At the LAK on r2SCAN geometries level, an O atom (bonded to 1 In, 2 Ga and 1 Zn; 2.93 Å from the defect) at an O vacancy (charge 0; the missing O was bonded to 1 In, 1 Ga and 1 Zn; nearest metals Ga at 1.5 Å, In at 1.6 Å, Zn at 2.2 Å, Ga at 3.3 Å and Ga at 3.6 Å) in amorphous indium gallium zinc oxide with an atomic ratio of In:Ga:Zn = 1:4:1 (remark: such values missed their lab check; a learned potential made the glass) shows a C_Q (e²qQ/h) of ¹⁷O of 3.41 MHz.
At the LAK on r2SCAN geometries level, bromine-doped R3m InGaZnO4 with a dopant concentration of 3.1×10²¹ cm⁻³ (6.25% of the oxygen sites) (crystal with Ga and Zn in separate layers, periodic array of neutral dopants, site beside 1 Ga and 3 Zn, at the undoped r2SCAN lattice, site symmetry 3m, no spin-orbit coupling) (remark: not checked against measurements; the structure may be peculiar to so small a cell) shows a Fermi level relative to the conduction band minimum in the rigid-band model of the undoped host with the same number of electrons of 1.952 eV and a D(EF) for rigid bands of the pure host at matched electron density of 3.4e+21 per eV per cm³.
According to PBEsol on HSE06 geometries, Au incorporated on the Zr sublattice (Au_Zr) in monoclinic zirconium dioxide [P2_1/c] (charge -2, spin 1/2, about C1 symmetry, nucleus: Au with 4 O at 2.06 to 2.22 Å, part of the defect and with the most spin) (remark: transition-metal guests' couplings missed their lab check; the orbital term is left out, and may be large) has a ¹⁹⁷Au Fermi contact term a_iso of -121 MHz and a b(¹⁹⁷Au) (A∥ = A_iso + 2b) of -22.5 MHz.
According to PBEsol ΔSCF on r2SCAN geometries, the Cu–Al complex (Cu_i–Al_Si) in low quartz (silicon dioxide) (charge 0, atom: O with 1 Si at 1.61 Å, 1 Al at 1.77 Å and 1 Cu at 2.11 Å, 1.8 Å from the defect) (remark: such values missed their lab check) has an O 1s core-level binding energy shift from the defect-free crystal of -0.72 eV.
At the HSE06 ΔSCF on r2SCAN geometries level, P on N's site next to interstitial Li in wurtzite GaN [P63mc] (charge +1, atom: Li with 3 N at 1.98 to 1.99 Å, 6 Ga at 2.34 to 2.45 Å and 1 P at 2.54 Å, part of the defect) (remark: such values missed their lab check, which had only other elements) shows a Li 1s binding energy minus that of lithium substituting for gallium in charge state -2 of 3.89 eV.
According to r2SCAN+rVV10, HNMe2 adsorbed on Si(111), with one F on each top Si atom (coverage 0.87 per nm², intact) (remark: an idealized termination) has an E_vac(after adsorption) − E_vac(before adsorption) of -1.39 eV.
According to optB88-vdW on rev-vdW-DF2 geometries, an ordered monolayer of the phosphonic acid C4H11O3P (R-PO(OH)2 → RPO3H* + ½ H2, R = butyl) on bare Pt(111) (3.75 molecules per nm², 1 per cell) (remark: not checked against measurements) has a per-molecule reaction energy ΔEr (from the uncoated surface and gaseous reactant, ΔEr < 0 favorable) of -1.35 eV.
At the r²SCAN level, As incorporated on the Al sublattice (As_Al) in 2H-aluminum nitride (net spin 1 μB at charge +1 and 0 μB at charge 0) (remark: one charge is never the lowest (negative U); such values missed their lab check) shows a ΔE_rel at q = +1, initial geometry q = 0 of 1.37 eV and a ΔE_rel at q = 0, initial geometry q = +1 of 1.29 eV.
At the r2SCAN+rVV10 level, the reaction NH3 → NH2* + H* (dissociative adsorption) on bare (010) surface of β-Ga2O3 (1.37 nm² cell) (remark: this method missed its lab check on barriers) shows an energy barrier measured from the adsorbed state of 0.73 eV, a transition-state energy relative to the separated reactants of -1.28 eV and a reverse barrier of 1.27 eV.
At the PBEsol on r2SCAN geometries level, a recoiling Al atom in AlSb [F-43m] (bonded to 4 Sb, 144-atom cell at 0 K, kicked along [0.34 0.92 -1], 49° from pointing at a bonded neighbour, on a line that passes 1.1 Å from the Al atom 4.2 Å ahead, one trajectory after a recoil of 7.57 eV) (remark: not checked against measurements) shows a maximum potential energy along the trajectory relative to the perfect crystal of 5.53 eV.
According to RPBE ΔSCF on r2SCAN+rVV10 geometries, an O atom (bonded to O, and to Ta of the surface; one of 2 alike) of intact adsorbed O3 on clean, distorted cubic TaN(100) surface (coverage 0.65 per nm²) (remark: not checked against measurements; the thin slab distorts; the surface is metastable, as it has a lower form; the slab is probably too thin, so it may be 0.4 eV off; at best metastable, as a reacted form is lower) has an O 1s XPS BE shift (ref. O bonded to O in O3 gas, adsorbate-free surface WF added) of -7.18 eV.
At the DD-r2SCAN level, Bi incorporated on the Si sublattice (Bi_Si) in disilicon dinitride oxide [Cmc2_1] (net spin 0 μB at charge +1 and 1 μB at charge 0) shows a trap level Et − Ev (+1/0) of 2.72 eV and a trap depth Ec − Et (+1/0) of 5.33 eV.
According to optB88-vdW//rev-vdW-DF2, the reaction OH* → H* + O* on Si-terminated IrSi(011) (axes b < a < c) precovered with 15.3 Si per nm² (1.57 nm² cell) (remark: the same calculation in rev-vdW-DF2 missed its lab check on clean surfaces' barriers; the barrier may be too high, as the path starts above the reactants' lowest state; the surface itself rearranges; the layer is metastable) has an energy barrier for the surface reaction from the adsorbed initial state of 0.77 eV and an ETS(covered) − ETS(clean), both relative to the gas phase of -0.86 eV.
According to rev-vdW-DF2, AlH2(MeCp) adsorbed on Al-terminated D023-ZrAl3(110) (remark: this method missed its lab check on binding energies) has a G_ads (harmonic), 10 Pa, 200 °C of -1.14 eV, a G_ads (harmonic), 10 Pa, 300 °C of -0.85 eV and a G_ads (harmonic), 10 Pa, 400 °C of -0.55 eV.
According to PBEsol ΔSCF on r2SCAN geometries, B on Mg's site next to a vacancy of Mg in MgO [Fm-3m] (charge -1, atom: B with 3 O at 1.39 to 1.46 Å and 2 Mg at 2.39 Å, part of the defect) (remark: such values missed their lab check, which had only other elements) has a B 1s binding energy minus that of boron substituting for magnesium in charge state +1 of -1.17 eV.
At the transition-state theory on HSE06//r2SCAN+rVV10 with r2SCAN+rVV10's prefactor level, an isolated iridium adatom supported on monolayer hexagonal BN (remark: the same calculation in r2SCAN+rVV10 missed its lab check on barriers; functionals disagree on its spin) shows a per-path rate constant for hopping in the lowest-barrier direction at 25 °C of 1.2e+11 s⁻¹.
According to HSE06-D3(BJ)//r2SCAN+rVV10 with a ωB97M-V cluster correction, the etch step (*Si)SiCl3 + *Ge-Cl → *Si-*Ge + SiCl4(g), where the two that stay were already bonded before the step (SiCl4 leaving, with a neighbour's Cl; once the site has reacted with 2 HCl) on Si0.5Ge0.5(100)-(2×1), with one Cl on each dimer atom (at the Si that starts bonded to Cl at 2.04, Cl at 2.04, Cl at 2.04 and Si at 2.38 Å, whose 2.38 Å bond breaks, 1.22 nm² cell) (remark: r2SCAN+rVV10 missed its lab check on barriers; includes the strain of a crowded layer; may include the relief of strain in an etched pit; one random arrangement of the alloy) has a backward activation energy Ea,b (adsorbed products as reference) of 0.93 eV.
At the ωB97M-V//ωB97X-D3(BJ) level, the gas-phase oxidative insertion of Rh(Me-amd)(CO) into HF to form RhH(Me-amd)F(CO) (Me-amd: N,N'-dimethylacetamidinate) (remark: this method missed its lab check on transition metals' reaction enthalpies) shows an enthalpy change from reactants to products at 298 K of -58.6 kJ/mol, a Gibbs free energy of reaction at 100 °C and 1 bar of -5.9 kJ/mol, a Gibbs free energy of reaction at 200 °C and 1 bar of 8.4 kJ/mol, a Gibbs free energy of reaction at 300 °C and 1 bar of 22.7 kJ/mol and a Gibbs free energy of reaction at 400 °C and 1 bar of 36.9 kJ/mol.
At the r²SCAN level, interstitial He in RuO2 [P42/mnm] (most stable site, He next to 6 O and 2 Ru) (remark: run without spin, though r2SCAN would give the crystal moments) shows a net Bader charge of helium of -0.05 e and a Bader atomic volume of helium of 4.2 Å^3.
According to rev-vdW-DF2, the reaction Al(iPr-amd)Cl* → Al(iPr-amd)* + Cl* on Al/Cu-terminated η2-CuAl(001) (axes b < c < a) (iPr-amd: N,N'-diisopropylacetamidinate) has an Al-Cl separation at the saddle point for the dissociating bond of 3.15 Å, a ν_imag of the transition state (magnitude, slab frozen) of 50 1/cm, a net QTAIM charge on the adsorbate in the transition state of -1.04 e and a zero-point energy contribution to the forward activation barrier of 0.00 eV.
At the HSE06 level, the Mo interstitial (Mo_i) in α-quartz germania [P3_121] (remark: a lower state may be missing; less sure for a partly filled d or f shell; a charge may not be stable; an unsure finite-size correction; the carriers may be the host's own; the host's gap may be too narrow; this method missed its lab check) shows a trap level Et − Ev (+6/+5) of 0.16 eV.
According to rev-vdW-DF2, Si3H8* → SiH3SiH2SiH2* + H* on Co/Si-terminated CoSi(100) with 1.9 Cp/nm² preadsorbed (1.56 nm² cell) (remark: this method missed its lab check on clean surfaces' barriers; an adsorbate has partly split) has an ETS − E(separately adsorbed products) of 0.69 eV.
At the r²SCAN level, a Ga atom (bonded to 4 O; 3.29 Å from the defect) at an O vacancy with one H 2.2 Å away (charge -1; as H on metal; the missing O was bonded to 1 In, 1 Ga and 1 Zn; the metals nearest to the vacant site are In at 1.6 Å, Ga at 1.7 Å, Zn at 2.5 Å, Zn at 2.7 Å and Ga at 3.7 Å) in amorphous InGaZnO4 (remark: not checked against measurements; a learned potential made the glass; metals trap two of the electrons, and in HSE06 such forms are almost never as stable as charge +1; without the cell's charged background, about 0.2 eV higher per unit of positive charge; with the core hole its sign may differ) shows a ΔEB(Ga 1s, initial state) with respect to the pristine-film Ga average of -0.16 eV and a Ga 1s binding energy shift without final-state effects, relative to the same atom in the absence of the defect of 0.10 eV.
According to RPBE ΔSCF on r2SCAN+rVV10 geometries, a C atom (in C8H20N2Si; bonded to N and 3 C; C-N 1.51 Å, C-C 1.52 to 1.53 Å) of reacted SiH2(NHtBu)2 (split into C8H20N2Si (on Ir) and 2 × H (on Ir)) on adsorbate-free Ir (111) facet (coverage 0.63 per nm²) (remark: not checked against measurements; other products may be lower) has a core-level C 1s binding-energy shift (relative to C bonded to N and 3 C in gaseous SiH2(NHtBu)2, after adding the adsorbate-free surface's work function) of -0.24 eV.
At the HSE06 ΔSCF on r2SCAN geometries level, the Ta–In complex (Ta_Hf–In_Hf) in baddeleyite-type hafnia (charge 0, atom: O with 1 Ta at 1.93 Å, 1 Hf at 2.08 Å and 1 In at 2.29 Å, 1.9 Å from the defect) (remark: such values missed their lab check) shows an O 1s BE shift referenced to the same crystallographic site in the pristine host of 0.04 eV and an O 1s BE shift referenced to the mean over O sites in the pristine host of -0.22 eV.
According to r2SCAN ΔSCF on r2SCAN+rVV10 geometries, a Cl atom (in C2H6ClSi; bonded to Si) of reacted SiMe2Cl2 (split into C2H6ClSi (on O) and Cl (on Al)) on clean α-Al2O3(0001) (coverage 0.73 per nm²) (remark: not checked against measurements; other products may be lower) has a core-level Cl 2p3/2 binding-energy shift (relative to Cl bonded to Si in gaseous SiMe2Cl2) of -1.53 eV, an initial-state part of the Cl 2p3/2 shift (relative to Cl bonded to Si in gaseous SiMe2Cl2) of -0.57 eV and a final-state (screening) part of the Cl 2p3/2 shift (relative to Cl bonded to Si in gaseous SiMe2Cl2) of -0.96 eV.
At the r2SCAN+rVV10 level, a top Ba atom (originally bonded to 7 F) carrying 1 PMe3 on BaF2(111) surface (1.48 nm² cell) shows a Bader charge q of the barium atom of 1.71 e, a total ligand charge by Bader partitioning of 0.04 e, an outward atomic displacement of Ba of 0.01 Å, a shortest barium–surface bond length of 2.65 Å and a remaining back-bond count of the Ba atom to the surface of 7.
According to r²SCAN, substitutional zinc (Zn_Al) near the interface in an amorphous Al2O3-on-InGa3Zn2O8 stack, both layers amorphous (4.8 Å into the amorphous Al2O3 from interface 2, at a site bonded to 5 O) (remark: one site in one model; shallow levels aren't counted; a stable charge may be missing) has a stable charge state at the VBM of amorphous InGa3Zn2O8 of 0.00 e and a q(EF = E_CBM), a-InGa3Zn2O8 of -1 e.
According to PBE0-D3(BJ)//ωB97X-D3(BJ), the product complex of the gas-phase protolysis Sb(N(CH3)2)3 + HCl → Sb(N(CH3)2)2Cl + HN(CH3)2 (singlet) (remark: not checked against measurements) has an enthalpy relative to the separated reactants at 298 K of -118.6 kJ/mol.
According to r²SCAN, an O atom (bonded to 3 Ga; 2.65 Å from the defect) at an O vacancy (charge 0; the missing O was bonded to 2 Ga and 1 Zn; nearest metals Zn at 1.6 Å, Ga at 1.7 Å, Ga at 2.4 Å, Ga at 3.1 Å and Ga at 3.2 Å) in amorphous ternary oxide containing gallium and zinc in a mole ratio of 2 to 1 (remark: such values missed their lab check; a learned potential made the glass) has a C_Q (e²qQ/h) of ¹⁷O of 6.78 MHz and an asymmetry parameter η of the electric field gradient tensor of 0.25.
According to r2SCAN ΔSCF on r2SCAN+rVV10 geometries, a C atom (bonded to 3 H and N; one of 4 alike) of intact adsorbed Hf(NEtMe)4 on bare TiN(100) (coverage 0.56 per nm²) (remark: not checked against measurements; the hole is probably overscreened in this small cell) has a core-level C 1s binding-energy shift (relative to C bonded to 3 H and N in gaseous Hf(NEtMe)4, a mean over 4 such atoms, after adding the adsorbate-free surface's work function) of -1.52 eV and a final-state (screening) part of the C 1s shift (relative to C bonded to 3 H and N in gaseous Hf(NEtMe)4, a mean over 4 such atoms, after adding the adsorbate-free surface's work function) of -1.84 eV.
At the binary-encounter-Bethe (BEB) theory on G0W0 levels//ωB97X-D3(BJ) level, gaseous Cr(C2H4)(CO)4 (name: tetracarbonyl(ethylene)chromium) (remark: not checked against measurements) shows a total electron ionization (EI) cross-section maximum of 22.1 Å² and an electron ionization (EI) cross-section peak energy of 88 eV.